DFT results

When Cu₄Zr₃Si₆ (space group I4/mmm) (r2SCAN structure) is calculated with HSE06 + Boltzmann transport with a constant relaxation time (remark: the same calculation in r2SCAN missed its lab check on Hall coefficients for a constant mean free path; so anisotropic that a polycrystal's value can lie far from the mean), the weak-field ordinary Hall coefficient at 295 K with the magnetic field along the a axis is 9.16 ×10⁻¹⁰ m³/C, the low-field ordinary Hall coefficient R_H at 295 K for B ∥ c is 2.35 ×10⁻¹⁰ m³/C and the ordinary R_H at 295 K (low-field limit, directional average, negative if electron-like) is 6.89 ×10⁻¹⁰ m³/C.
We ran r2SCAN + Boltzmann transport with a constant mean free path on Pd₄BaB (space group Pnma) (r2SCAN structure, axes b < a < c) (remark: this method missed its lab check; the mean Hall coefficient's sign depends on the scattering that is assumed; the bands' parts of the mean Hall coefficient nearly cancel, so unequal scattering could change even its sign; so anisotropic that a polycrystal's value can lie far from the mean) and found that its weak-field ordinary Hall coefficient at 295 K with the magnetic field along the a axis is 15.5 ×10⁻¹⁰ m³/C, its ordinary Hall effect (OHE) coefficient in a weak b-axis magnetic field at 295 K (negative for electrons) is -3.52 ×10⁻¹⁰ m³/C, its low-field ordinary Hall coefficient R_H at 295 K for B ∥ c is -8.53 ×10⁻¹⁰ m³/C and its ordinary R_H at 295 K (low-field limit, directional average, negative if electron-like) is 1.14 ×10⁻¹⁰ m³/C.
We ran r2SCAN + Boltzmann transport with a constant relaxation time on AuLaSb (space group P6₃/mmc) (r2SCAN structure) (remark: this method missed its lab check on Hall coefficients for a constant mean free path; without dispersion, so weakly bound layers or chains may lie too far apart; its Fermi surface is small, so slight doping could change this greatly) and found that its weak-field ordinary Hall coefficient at 295 K with the magnetic field along the a axis is 150 ×10⁻¹⁰ m³/C, its low-field ordinary Hall coefficient R_H at 295 K for B ∥ c is 218 ×10⁻¹⁰ m³/C and its ordinary R_H at 295 K (low-field limit, directional average, negative if electron-like) is 173 ×10⁻¹⁰ m³/C.
When LuPtAl (space group Pnma) (r2SCAN structure, axes b < a < c) is calculated with r2SCAN + Boltzmann transport with a constant mean free path (remark: this method missed its lab check; the mean Hall coefficient's sign depends on the scattering that is assumed; the bands' parts of the mean Hall coefficient nearly cancel, so unequal scattering could change even its sign), the weak-field ordinary Hall coefficient at 295 K with the magnetic field along the a axis is -1.37 ×10⁻¹⁰ m³/C, the ordinary Hall effect (OHE) coefficient in a weak b-axis magnetic field at 295 K (negative for electrons) is -1.17 ×10⁻¹⁰ m³/C, the low-field ordinary Hall coefficient R_H at 295 K for B ∥ c is 1.82 ×10⁻¹⁰ m³/C and the ordinary R_H at 295 K (low-field limit, directional average, negative if electron-like) is -0.242 ×10⁻¹⁰ m³/C.
We ran PBEsol + Boltzmann transport with a constant relaxation time on Al₃Ru₂ (space group I4/mmm) (r2SCAN structure) (remark: the same calculation in r2SCAN missed its lab check on Hall coefficients for a constant mean free path; so anisotropic that a polycrystal's value can lie far from the mean) and found that its weak-field ordinary Hall coefficient at 295 K with the magnetic field along the a axis is 4.12 ×10⁻¹⁰ m³/C, its low-field ordinary Hall coefficient R_H at 295 K for B ∥ c is 2.96 ×10⁻¹⁰ m³/C and its ordinary R_H at 295 K (low-field limit, directional average, negative if electron-like) is 3.74 ×10⁻¹⁰ m³/C.
We ran PBEsol + Boltzmann transport with a constant mean free path on CoMo₃B₃ (space group Cmcm) (r2SCAN structure, axes a < b < c) (remark: the same calculation in r2SCAN missed its lab check; a component's sign depends on the scattering that is assumed) and found that its weak-field ordinary Hall coefficient at 295 K with the magnetic field along the a axis is 1.61 ×10⁻¹⁰ m³/C, its ordinary Hall effect (OHE) coefficient in a weak b-axis magnetic field at 295 K (negative for electrons) is 0.263 ×10⁻¹⁰ m³/C, its low-field ordinary Hall coefficient R_H at 295 K for B ∥ c is -1.55 ×10⁻¹⁰ m³/C and its ordinary R_H at 295 K (low-field limit, directional average, negative if electron-like) is 0.107 ×10⁻¹⁰ m³/C.
When Pd₂BaSb₂ (space group I4/mmm) (r2SCAN structure) is calculated with r2SCAN + Boltzmann transport with a constant relaxation time (remark: this method missed its lab check on Hall coefficients for a constant mean free path; without dispersion, so weakly bound layers or chains may lie too far apart), the weak-field ordinary Hall coefficient at 295 K with the magnetic field along the a axis is 2.59 ×10⁻¹⁰ m³/C, the low-field ordinary Hall coefficient R_H at 295 K for B ∥ c is -0.835 ×10⁻¹⁰ m³/C and the ordinary R_H at 295 K (low-field limit, directional average, negative if electron-like) is 1.45 ×10⁻¹⁰ m³/C.
We ran LAK + Boltzmann transport with a constant relaxation time on AgPt₅Si (space group P4/mmm) (r2SCAN structure) (remark: the same calculation in r2SCAN missed its lab check on Hall coefficients for a constant mean free path; the mean Hall coefficient's sign depends on the scattering that is assumed; may not be converged) and found that its weak-field ordinary Hall coefficient at 295 K with the magnetic field along the a axis is -0.702 ×10⁻¹⁰ m³/C, its low-field ordinary Hall coefficient R_H at 295 K for B ∥ c is -1.46 ×10⁻¹⁰ m³/C and its ordinary R_H at 295 K (low-field limit, directional average, negative if electron-like) is -0.956 ×10⁻¹⁰ m³/C.
We ran HSE06 + Boltzmann transport with a constant mean free path on Ga₈Ir₃Lu₃ (space group Immm) (r2SCAN structure, axes a < b < c) (remark: the same calculation in r2SCAN missed its lab check; the mean Hall coefficient's sign depends on the scattering that is assumed; so anisotropic that a polycrystal's value can lie far from the mean) and found that its weak-field ordinary Hall coefficient at 295 K with the magnetic field along the a axis is -3.11 ×10⁻¹⁰ m³/C, its ordinary Hall effect (OHE) coefficient in a weak b-axis magnetic field at 295 K (negative for electrons) is 3.83 ×10⁻¹⁰ m³/C, its low-field ordinary Hall coefficient R_H at 295 K for B ∥ c is 1.04 ×10⁻¹⁰ m³/C and its ordinary R_H at 295 K (low-field limit, directional average, negative if electron-like) is 0.587 ×10⁻¹⁰ m³/C.
When Pt₃Ta (space group Pmmn) (r2SCAN structure, axes a < c < b) is calculated with r2SCAN+SOC + Boltzmann transport with a constant mean free path (remark: the same calculation in r2SCAN missed its lab check; so anisotropic that a polycrystal's value can lie far from the mean), the weak-field ordinary Hall coefficient at 295 K with the magnetic field along the a axis is 5.23 ×10⁻¹⁰ m³/C, the ordinary Hall effect (OHE) coefficient in a weak b-axis magnetic field at 295 K (negative for electrons) is 1.46 ×10⁻¹⁰ m³/C, the low-field ordinary Hall coefficient R_H at 295 K for B ∥ c is 1.78 ×10⁻¹⁰ m³/C and the ordinary R_H at 295 K (low-field limit, directional average, negative if electron-like) is 2.83 ×10⁻¹⁰ m³/C.
When Al₈Cu₄Lu (space group I4/mmm) (r2SCAN structure) is calculated with r2SCAN+SOC + Boltzmann transport with a constant relaxation time (remark: the same calculation in r2SCAN missed its lab check on Hall coefficients for a constant mean free path; a component's sign depends on the scattering that is assumed), the weak-field ordinary Hall coefficient at 295 K with the magnetic field along the a axis is 4.45 ×10⁻¹⁰ m³/C, the low-field ordinary Hall coefficient R_H at 295 K for B ∥ c is 2.47 ×10⁻¹⁰ m³/C and the ordinary R_H at 295 K (low-field limit, directional average, negative if electron-like) is 3.79 ×10⁻¹⁰ m³/C.
We ran LAK + Boltzmann transport with a constant relaxation time on GaZnY (space group P6₃/mmc) (r2SCAN structure) (remark: the same calculation in r2SCAN missed its lab check on Hall coefficients for a constant mean free path; a component's sign depends on the scattering that is assumed) and found that its weak-field ordinary Hall coefficient at 295 K with the magnetic field along the a axis is 2.23 ×10⁻¹⁰ m³/C, its low-field ordinary Hall coefficient R_H at 295 K for B ∥ c is 3.88 ×10⁻¹⁰ m³/C and its ordinary R_H at 295 K (low-field limit, directional average, negative if electron-like) is 2.78 ×10⁻¹⁰ m³/C.
When Pd₄La₃ (space group R3̄) (r2SCAN structure) is calculated with r2SCAN+SOC + Boltzmann transport with a constant mean free path (remark: the same calculation in r2SCAN missed its lab check; the mean Hall coefficient's sign depends on the scattering that is assumed; so anisotropic that a polycrystal's value can lie far from the mean), the weak-field ordinary Hall coefficient at 295 K with the magnetic field along the a axis is -1.61 ×10⁻¹⁰ m³/C, the low-field ordinary Hall coefficient R_H at 295 K for B ∥ c is 1.29 ×10⁻¹⁰ m³/C and the ordinary R_H at 295 K (low-field limit, directional average, negative if electron-like) is -0.645 ×10⁻¹⁰ m³/C.
When CuZrGeAs (space group P4/nmm) (r2SCAN structure) is calculated with r2SCAN + Boltzmann transport with a constant mean free path (remark: this method missed its lab check; a component's sign depends on the scattering that is assumed; the bands' parts of the mean Hall coefficient nearly cancel, so unequal scattering could change even its sign; so anisotropic that a polycrystal's value can lie far from the mean), the weak-field ordinary Hall coefficient at 295 K with the magnetic field along the a axis is -17.6 ×10⁻¹⁰ m³/C, the low-field ordinary Hall coefficient R_H at 295 K for B ∥ c is -0.741 ×10⁻¹⁰ m³/C and the ordinary R_H at 295 K (low-field limit, directional average, negative if electron-like) is -12.0 ×10⁻¹⁰ m³/C.
When CsCl-type TlY (space group Pm3̄m) is calculated with r2SCAN + Boltzmann transport with electron-phonon scattering (remark: this method missed its lab check on Hall coefficients for a constant mean free path), the initial slope dρ_H/dB of the ordinary Hall resistivity at 295 K (negative if electron-like) is -4.84 ×10⁻¹⁰ m³/C and the lattice-scattering-limited Hall mobility at 295 K is 14 cm²/(V s).
We ran HSE06 + Boltzmann transport with a constant mean free path on CaCu2Sn2 (space group C2/m) (r2SCAN structure, axes b < c < a) (remark: the same calculation in r2SCAN missed its lab check) and found that its ordinary R_H at 295 K (low-field limit, directional average, negative if electron-like) is 2.35 ×10⁻¹⁰ m³/C.
We ran LAK + Boltzmann transport with a constant relaxation time on titanium diarsenide (space group Pnnm) (r2SCAN structure, axes c < a < b) (remark: the same calculation in r2SCAN missed its lab check on Hall coefficients for a constant mean free path; so anisotropic that a polycrystal's value can lie far from the mean) and found that its weak-field ordinary Hall coefficient at 295 K with the magnetic field along the a axis is -21.5 ×10⁻¹⁰ m³/C, its ordinary Hall effect (OHE) coefficient in a weak b-axis magnetic field at 295 K (negative for electrons) is -2.34 ×10⁻¹⁰ m³/C, its low-field ordinary Hall coefficient R_H at 295 K for B ∥ c is -48.2 ×10⁻¹⁰ m³/C and its ordinary R_H at 295 K (low-field limit, directional average, negative if electron-like) is -24.0 ×10⁻¹⁰ m³/C.
We ran r2SCAN + Boltzmann transport with a constant mean free path on Re₂Zr (space group P6₃/mmc) (r2SCAN structure) (remark: this method missed its lab check; the bands' parts of the mean Hall coefficient nearly cancel, so unequal scattering could change even its sign) and found that its weak-field ordinary Hall coefficient at 295 K with the magnetic field along the a axis is -0.674 ×10⁻¹⁰ m³/C, its low-field ordinary Hall coefficient R_H at 295 K for B ∥ c is 3.30 ×10⁻¹⁰ m³/C and its ordinary R_H at 295 K (low-field limit, directional average, negative if electron-like) is 0.652 ×10⁻¹⁰ m³/C.
We ran HSE06 + Boltzmann transport with a constant mean free path on α-PtZr (r2SCAN structure, axes a < c < b) (remark: the same calculation in r2SCAN missed its lab check; the lattice has imaginary phonons at 295 K in one or more functionals) and found that its weak-field ordinary Hall coefficient at 295 K with the magnetic field along the a axis is -6.23 ×10⁻¹⁰ m³/C, its ordinary Hall effect (OHE) coefficient in a weak b-axis magnetic field at 295 K (negative for electrons) is -3.19 ×10⁻¹⁰ m³/C, its low-field ordinary Hall coefficient R_H at 295 K for B ∥ c is -1.76 ×10⁻¹⁰ m³/C and its ordinary R_H at 295 K (low-field limit, directional average, negative if electron-like) is -3.73 ×10⁻¹⁰ m³/C.
We ran LAK + Boltzmann transport with a constant relaxation time on B2 MgLa (r2SCAN structure) (remark: the same calculation in r2SCAN missed its lab check on Hall coefficients for a constant mean free path) and found that its initial slope dρ_H/dB of the ordinary Hall resistivity at 295 K (negative if electron-like) is -0.689 ×10⁻¹⁰ m³/C.
When ReY₃B₇ (space group Cmcm) (r2SCAN structure, axes a < c < b) is calculated with PBEsol + Boltzmann transport with a constant mean free path (remark: the same calculation in r2SCAN missed its lab check; the mean Hall coefficient's sign depends on the scattering that is assumed), the weak-field ordinary Hall coefficient at 295 K with the magnetic field along the a axis is -12.5 ×10⁻¹⁰ m³/C, the ordinary Hall effect (OHE) coefficient in a weak b-axis magnetic field at 295 K (negative for electrons) is 0.924 ×10⁻¹⁰ m³/C, the low-field ordinary Hall coefficient R_H at 295 K for B ∥ c is 4.19 ×10⁻¹⁰ m³/C and the ordinary R_H at 295 K (low-field limit, directional average, negative if electron-like) is -2.45 ×10⁻¹⁰ m³/C.
When In₉Ni₄La₁₁ (space group Cmmm) (r2SCAN structure, axes c < a < b) is calculated with LAK + Boltzmann transport with a constant relaxation time (remark: the same calculation in r2SCAN missed its lab check on Hall coefficients for a constant mean free path; the mean Hall coefficient's sign depends on the scattering that is assumed; may not be converged; so anisotropic that a polycrystal's value can lie far from the mean), the weak-field ordinary Hall coefficient at 295 K with the magnetic field along the a axis is -8.13 ×10⁻¹⁰ m³/C, the ordinary Hall effect (OHE) coefficient in a weak b-axis magnetic field at 295 K (negative for electrons) is -8.12 ×10⁻¹⁰ m³/C, the low-field ordinary Hall coefficient R_H at 295 K for B ∥ c is -22.7 ×10⁻¹⁰ m³/C and the ordinary R_H at 295 K (low-field limit, directional average, negative if electron-like) is -13.0 ×10⁻¹⁰ m³/C.
When LaMgRh (space group Pnma) (r2SCAN structure, axes b < a < c) is calculated with r2SCAN+SOC + Boltzmann transport with a constant mean free path (remark: the same calculation in r2SCAN missed its lab check; so anisotropic that a polycrystal's value can lie far from the mean), the weak-field ordinary Hall coefficient at 295 K with the magnetic field along the a axis is -4.30 ×10⁻¹⁰ m³/C, the ordinary Hall effect (OHE) coefficient in a weak b-axis magnetic field at 295 K (negative for electrons) is -6.55 ×10⁻¹⁰ m³/C, the low-field ordinary Hall coefficient R_H at 295 K for B ∥ c is 0.657 ×10⁻¹⁰ m³/C and the ordinary R_H at 295 K (low-field limit, directional average, negative if electron-like) is -3.40 ×10⁻¹⁰ m³/C.
When L1₁-ordered CuPt (r2SCAN structure) is calculated with r2SCAN+SOC + Boltzmann transport with a constant relaxation time (remark: the same calculation in r2SCAN missed its lab check on Hall coefficients for a constant mean free path; the mean Hall coefficient's sign depends on the scattering that is assumed; so anisotropic that a polycrystal's value can lie far from the mean), the weak-field ordinary Hall coefficient at 295 K with the magnetic field along the a axis is -0.227 ×10⁻¹⁰ m³/C, the low-field ordinary Hall coefficient R_H at 295 K for B ∥ c is 1.06 ×10⁻¹⁰ m³/C and the ordinary R_H at 295 K (low-field limit, directional average, negative if electron-like) is 0.201 ×10⁻¹⁰ m³/C.